Computed values

## α-cristobalite SiO2(101) with 4.9 single silanols per nm², band of the Si-O stretch of O bonded to Hf and Si (mixed with the Hf-O stretch of O bonded to Hf and Si; one mode per cell) at the reacting site after the step Hf-O-H* + ZrCl4 → Hf-O-ZrCl3* + HCl (earlier: HfCl4 binds at O-H and loses Cl as HCl, then H2O replaces the grafted group's Cl with OH, releasing HCl (three times)), 1.6 nm² cell
rev-vdW-DF2 results
remark: the product may have lower forms
average interatomic distance in the bonds that stretch: 1.630 Å

## hydroxylated (001)-oriented monoclinic HfO2 surface with 7.6 × 10¹⁴ bridging OH/cm², band of the O-H stretch of OH bonded to two Hf (one mode per cell) at the reacting site after the step O-H* + HfCl4 → O-HfCl3* + HCl, 1.1 nm² supercell
rev-vdW-DF2 results
remark: the product may have lower forms
average interatomic distance in the bonds that stretch: 0.971 Å

## Si(100)-(2×1), with one NH2 and one H on each dimer, and every NH2 on the same side of the row, band of the Si-N stretch of NH bonded to Mo and Si (mixed with the Mo-N stretch of NH bonded to Mo and Si; motion of the slab's own bonds; one mode per cell) at the reacting site after the step N-H* + MoO2Cl2 → N-MoO2Cl* + HCl, 1.2 nm² cell
r²SCAN+rVV10 results
remark: the product may have lower forms
average interatomic distance in the bonds that stretch: 1.772 Å
longitudinal interatomic force constant (Cartesian IFC) of the bond: 14.6 eV/Å²
fraction of the band's vibrational character from the assigned motion: 28 %

## β-Si3N4(0001) covered with NH2 (6.0 nm⁻²) and NH (6.0 nm⁻²), band of the antisymmetric N-H stretch of weakly hydrogen-bonded NH2 bonded to Si (2 modes per cell) at the reacting site before the step N-H* + SiMe2(NMe2)2 → N-SiMe(NMe2)2* + CH4, 1.5 nm² supercell
r²SCAN+rVV10 results
average interatomic distance in the bonds that stretch: 1.011 Å
longitudinal interatomic force constant (Cartesian IFC) of the bond: 41.9 eV/Å²
HB length (H...N): 2.24 Å